Crystal  Symmetry  Case  Theory  Remark  Result
AgNi2In  P63/mmc  -  SevenNet-0 (machine-learned potential)  -  isotropic shear modulus μ (Hill approximation) 19.44 GPa; Young's modulus E in the Hill approximation 55.14 GPa; single-crystal elastic constant C11 141.5 GPa; single-crystal elastic constant C12 114.6 GPa; single-crystal elastic constant C13 77.70 GPa; single-crystal elastic constant C33 182.9 GPa
ScTaC2  R-3m  on the lattice of YTaC2  r2SCAN meta-GGA  -  ρ0λ along c 32.17 10⁻¹⁶ Ω m²
Hf2Sn  P63/mmc  -  GGA-PBEsol  -  bulk modulus 124 GPa
TaAl  P213  -  r2SCAN meta-GGA  -  volume per atom 17 Å³ per atom
TiZr2Si2  P4/mbm  -  GGA-PBEsol  -  bulk modulus 147 GPa
MoZn3  P4/mmm  -  HSEsol+SOC  -  density of electronic states g(E) within roughly 0.2 eV on either side of the Fermi level 0.389 states/eV per atom; average Fermi velocity 5.875 10⁵ m/s
SrH2PbO2BrCl  Cm  -  HSE06+BSE  -  Eb (lowest direct exciton) 0.554 eV; photon energy of the first optically allowed exciton resonance 3.887 eV; index of refraction n at a wavelength of 589 nm accounting for electron-hole attraction 2.147
Cs2SbOF5  I4mm  -  r2SCAN meta-GGA  without LO-TO splitting  top zone-centre optical mode 794 1/cm